- hafnium vanadium oxide (HfVO4) (P21212): GGA-PBEsol net magnetic moment μ 0.17 μB per atom